{"formula": "SnCuBiSe3", "sg": "P2_1/m", "xc": "r2SCAN+rVV10", "barycentre of the filled part of the Sn 5s band referenced to the valence band edge Ev [eV]": -6.08, "Sn 5p PDOS per atom integrated over occupied states": 1.7, "Se 4p PDOS per atom integrated over occupied states": 4.6, "barycentre of the filled part of the Se 4p band referenced to the valence band edge Ev [eV]": -3.00}
{"formula": "Tl2HCl3", "sg": "P-1", "xc": "r2SCAN+rVV10", "barycentre of the filled part of the Cl 3p band referenced to the valence band edge Ev [eV]": -2.04}